First-principles data

Y2ScNi9 (R-3m) by r2SCAN meta-GGA → electronic density of states near the Fermi level (within about 0.4 eV) 0.801 states/eV per atom, degree of spin polarisation around EF -29.27 %, maximum spin magnetic moment on a single atom 0.319 μ_B
Ni2AuCuSn4 (P-3m1) by r2SCAN meta-GGA → bulk elastic modulus 109 GPa
TaMoIr2Co4 (Cmmm) by r2SCAN meta-GGA → magnetic moment per atom 0.29 μ_B/atom
ZrPd2O6 (P-31m) by r2SCAN meta-GGA → average volume per atom 11.3 A^3/atom
C3F5AuClN (P2_1/m) by HSE06+D3 (remark: doubtful) → directional harmonic mean hole mass ⟨1/mh*⟩⁻¹ 3.320 m_e
Ca3Ni7SiGe (R-3m), R-3m ordering, 0% unlike pairs by PET-OMat-S (machine-learned potential) → energy difference ΔE with respect to the R3m ordered configuration -2.692 meV per atom
Pt2Cu2Zn (R-3m) by GGA-PBEsol → C33 304.5 GPa, C44 47.62 GPa, Poisson's ratio from the Hill-averaged bulk and shear moduli 0.342, aggregate compressional wave velocity VP 4.508 km/s, polycrystalline transverse sound velocity 2.210 km/s, elastic Debye temperature θD 311.1 K
PbGe3O8 (C2/m) by HSE06@PBE → calculated VBM–CBM gap 2.08 eV